{"compound": "TaLaN2O", "space_group": "Fmmm", "method": "r²SCAN", "volume [Å³/atom]": 13.2}
{"compound": "Cd5MgSTe5", "space_group": "Pmm2", "method": "PET-OMat-S (machine-learned potential)", "volume [Å³/atom]": 34.2}
{"compound": "Hf8CoPd3", "space_group": "P4/mmm", "method": "MACE-MPA-0 (machine-learned potential)", "volume [Å³/atom]": 19.1}
{"compound": "MoCd6", "space_group": "Fm-3m", "method": "PET-OMat-S (machine-learned potential)", "volume [Å³/atom]": 22.1}
{"compound": "Cu2HgSnS4", "space_group": "I-42m", "system": "-3% biaxial strain in the (001) plane", "method": "PBEsol+D3(BJ)", "volume [Å³/atom]": 20.2}
{"compound": "BaCaPd2Si2", "space_group": "P4mm", "method": "r²SCAN", "volume [Å³/atom]": 23.5}
{"compound": "AgLiAl2Te4", "space_group": "I-4", "method": "PBEsol", "volume [Å³/atom]": 29.6}
{"compound": "rock-salt gallium antimonide", "method": "HSEsol+SOC", "volume [Å³/atom]": 22.9}